| compound | theory | energy relative to the initial configuration [eV] |
|---|---|---|
| SiO2: α-quartz with 1 F, 2 Ge and 2 O added, and 2 Si removed, in charge state −1, structure 2b88a0 | PBEsol | -1.18 |